{"compound": "gas-phase dissociation InMe2(AsH3) → InMe(AsH3) + CH3", "method": "B2GP-PLYP-D3(BJ)//ωB97X-D3(BJ)", "remark": "not checked against measurements", "bond dissociation energy at 0 K [eV]": 1.05}
{"compound": "separation of gas-phase Ca(O2CH) into neutral Ca and O2CH fragments", "method": "PBE0-D3(BJ)//ωB97X-D3(BJ)", "remark": "not checked against measurements", "bond dissociation energy at 0 K [eV]": 4.67}
{"compound": "unimolecular decomposition of ZrOI(g) to ZrO(g) and I(g)", "method": "r2SCAN-D4//ωB97X-D3(BJ)", "remark": "not checked against measurements; a ground state's spin is unsure", "bond dissociation energy at 0 K [eV]": 3.53}
{"compound": "unimolecular decomposition of MoH(CO)3(g) to Mo(CO)3(g) and H(g)", "method": "CCSD(T)//ωB97X-D3(BJ)", "remark": "not checked against measurements", "bond dissociation energy at 0 K [eV]": 1.66}
{"compound": "the gas-phase dissociation Ru(CO)3(py) → Ru(CO)2(py) + CO", "system": "py: pyridine", "method": "ωB97M-V//ωB97X-D3(BJ)", "remark": "not checked against measurements", "bond dissociation energy at 0 K [eV]": 1.55}
{"compound": "dissociation of gaseous Pt(CO)2(PH3) into Pt(CO)2 and PH3", "method": "r2SCAN-D4//ωB97X-D3(BJ)", "remark": "not checked against measurements", "bond dissociation energy at 0 K [eV]": 1.04}
{"compound": "unimolecular decomposition of CFI2(g) to CFI(g) and I(g)", "method": "PBE0-D3(BJ)//ωB97X-D3(BJ)", "remark": "not checked against measurements", "bond dissociation energy at 0 K [eV]": 1.68}
{"compound": "gas-phase dissociation Mo(EtCp)(NO) → Mo(EtCp) + NO", "method": "r2SCAN-D4//ωB97X-D3(BJ)", "remark": "not checked against measurements; a ground state's spin is unsure", "bond dissociation energy at 0 K [eV]": 3.85}
{"compound": "unimolecular decomposition of ClCO(g) to CCl(g) and O(g)", "method": "r2SCAN-D4//ωB97X-D3(BJ)", "remark": "not checked against measurements", "bond dissociation energy at 0 K [eV]": 7.40}
{"compound": "the gas-phase dissociation LaCl2(SMe) → LaCl2 + SMe", "method": "ωB97M-V//ωB97X-D3(BJ)", "remark": "not checked against measurements", "bond dissociation energy at 0 K [eV]": 3.79}
{"compound": "gas-phase dissociation Hf(NMe2)2(OEt) → Hf(NMe2)2 + OEt", "method": "ωB97M-V//ωB97X-D3(BJ)", "remark": "not checked against measurements; a structure keeps a stray imaginary mode", "bond dissociation energy at 0 K [eV]": 4.82}
{"compound": "gas-phase dissociation AsHEt → AsEt + H", "method": "ωB97M-V//ωB97X-D3(BJ)", "remark": "not checked against measurements", "bond dissociation energy at 0 K [eV]": 2.91}